First-principles data

Calculations on ScNi2Se3F in P-6m2, no. 187 with PET-OMat-S (machine-learned potential) yield a Voigt–Reuss–Hill shear modulus of 33.75 GPa, a Young's modulus (Voigt–Reuss–Hill average) of 89.44 GPa, an elastic stiffness c11 of 140.2 GPa, an elastic stiffness c12 of 79.29 GPa, an elastic stiffness c13 of 53.25 GPa and an elastic stiffness c33 of 122.3 GPa.
Calculations on MnFe2Pd3Ni6 in Pmm2, no. 25 (+2.4% biaxial strain in the (001) plane) with DFT-PBE yield a magnetization M of 1.21 μB per atom.
With DFT-PBEsol, we obtain for Na6CSe in Pmmm, no. 47 a formation energy from the elements of 0.17 eV atom⁻¹.
With TPSS, we obtain for Ni3Pd3In2 in R3m, no. 160 (at 3 GPa) a density of states N(E) averaged over approximately EF ± 0.2 eV of 0.664 states/eV per atom.